HSE06 ΔSCF on r2SCAN+rVV10 geometries run on monoclinic HfO2(001) hydroxylated to 7.6 bridged OH groups/nm², F atom (in ClF2; bonded to Cl, and to Hf of the surface) of reacted ClF3 (split into ClF2 (on Hf and O) and F (on Hf)), coverage 0.95 per nm² (remark: its lab check passed, but had no case like this; other products may be lower) finished: binding energy E_b of the fluorine 1s level with respect to the vacuum level of the surface without adsorbates (calibrated to one measured line) = 690.09 eV